Simulation summary

Q: What does r2SCAN+rVV10 give for a MgZnHfS$_4$(001) slab (P4$_1$22, no. 91)?
A: The ionization energy is 6.23 eV.

Q: What does DFT (r2SCAN) give for a K$_2$Sn$_2$O$_3$(20-1) slab (C2/m, no. 12)?
A: The ionization energy is 3.58 eV.

Task: estimate the r2SCAN+U result for a barite-type BaCrO$_4$(210) slab (nonmagnetic calculation).
Answer: ionization energy 7.42 eV

Q: What does r2SCAN+rVV10 give for the (010) surface of Al3SbAs2 (Imm2)?
A: The ionization energy is 5.44 eV.

Q: What does DFT (r2SCAN) give for a Ba$_2$AgSi$_3$(011) slab (Fddd, no. 70)?
A: The ionization energy is 2.83 eV.

Q: What does r2SCAN+rVV10 give for the 2H-barium nickel trioxide (10-10) surface (spin polarisation off)?
A: The ionization energy is 3.90 eV.

Task: estimate the r2SCAN+D4 result for the (001) surface of LuSeCl (Pmmn).
Answer: ionization energy 6.37 eV

Q: What does DFT (r2SCAN) give for a Mg$_5$PtV$_{12}$O$_{36}$(1-10) slab (P-1, no. 2)?
A: The ionization energy is 6.75 eV.

Q: What does DFT (r2SCAN) give for the (100) surface of InGaZrSn4O13 (C2/m)?
A: The ionization energy is 7.04 eV.

Q: What does r2SCAN+rVV10 give for the (0001) surface of LiTaTe2 (P63/mmc)?
A: The ionization energy is 2.30 eV.

Task: estimate the DFT (r2SCAN) result for an InSe(101) slab (Pnnm, no. 58).
Answer: ionization energy 5.61 eV

Task: estimate the r2SCAN+rVV10 result for the (10-14) facet of calcium tin nitride (CaSnN2) (R-3m, #166).
Answer: ionization energy 4.06 eV

Task: estimate the r2SCAN+D4 result for a B$_3$C$_{26}$N$_3$(11-20) slab (R3m, no. 160).
Answer: ionization energy 5.59 eV

Q: What does DFT (r2SCAN) give for a BaHf$_4$N$_6$(111) slab (Cmmm, no. 65)?
A: The ionization energy is 3.64 eV.

Q: What does DFT (r2SCAN) give for a perovskite YGaO$_3$(010) slab (Pnma, no. 62)?
A: The ionization energy is 6.48 eV.

Task: estimate the r2SCAN+rVV10 result for a Ca(HSO$_4$)$_2$(001) slab (P-1, no. 2).
Answer: ionization energy 6.57 eV

Task: estimate the DFT (r2SCAN) result for a Ca$_2$Ga$_2$O$_5$(010) slab (Ima2, no. 46).
Answer: ionization energy 6.23 eV

Q: What does DFT (r2SCAN) give for a Mg$_2$Ga$_2$Al$_4$O$_{11}$(100) slab (C2/m, no. 12)?
A: The ionization energy is 7.47 eV.

Q: What does DFT (r2SCAN) give for a Cs$_2$TaVN$_4$(110) slab (F-43m, no. 216)?
A: The ionization energy is 2.76 eV.

Task: estimate the r2SCAN+U+rVV10 result for a CuS$_2$O$_7$(110) slab (C2/c, no. 15).
Answer: ionization energy 9.05 eV

Q: What does r2SCAN+rVV10 give for an ordered Cd$_{0.5}$Zn$_{0.5}$Te(120) slab (Pna2$_1$, no. 33)?
A: The ionization energy is 5.47 eV.

Q: What does r2SCAN+rVV10 give for the (100) face of UO$_2$(SeO$_3$) (P2$_1$/m, no. 11)?
A: The ionization energy is 7.34 eV.

Q: What does r2SCAN+rVV10 give for the (100) surface of TaS2 (Ama2)?
A: The ionization energy is 6.11 eV.

Q: What does r2SCAN+D4 give for an Au$_2$TeO$_6$(100) slab (P2$_1$/c, no. 14)?
A: The ionization energy is 7.58 eV.

Q: What does DFT (r2SCAN) give for a B$_8$O(11-20) slab (R3m, no. 160)?
A: The ionization energy is 4.77 eV.

Q: What does r2SCAN+rVV10 give for a Mg$_3$AlSb$_2$P(100) slab (C222$_1$, no. 20)?
A: The ionization energy is 5.27 eV.

Q: What does DFT (r2SCAN) give for a Na$_2$Li$_2$Sr$_2$CaSi$_2$N$_6$(010) slab (Cm, no. 8)?
A: The ionization energy is 2.18 eV.

Task: estimate the r2SCAN+rVV10 result for a SnSe$_2$(10-1) slab (P2/m, no. 10).
Answer: ionization energy 5.72 eV

Q: What does DFT (r2SCAN) give for the (010) surface of Cs3ErAs2 (Pccm) (remark: 4f levels left out)?
A: The ionization energy is 1.61 eV.

Q: What does DFT (r2SCAN) give for a TlCaPb$_2$SnV$_3$O$_{12}$(001) slab (P-1, no. 2)?
A: The ionization energy is 6.23 eV.

Q: What does DFT (r2SCAN) give for the (010) surface of OsSeS (Pca21)?
A: The ionization energy is 5.02 eV.

Q: What does DFT (r2SCAN) give for the (100) surface of K3TiS3 (Cmce)?
A: The ionization energy is 2.01 eV.